Simulation summary

According to r2SCAN on r2SCAN+rVV10 geometries, a surface Hf atom (bonded to 4 O and 2 F, and to Cl of the adsorbate; 1.0 Å below the adsorbate-free surface's top heavy atom) beside intact adsorbed MoO2Cl2 on fluorinated (001) surface of monoclinic HfO2 with a bridging F coverage of 7.6 nm⁻² (adsorbed at an areal density of 0.95/nm²) (remark: one of several forms of this termination; the surface is metastable, as it has a lower form; partly dissociated, with a bond stretched by over 18%) has a Bader charge of Hf (ground state) of 2.67 e and a Bader charge of Hf (with the core hole, counting its charge) of 2.81 e.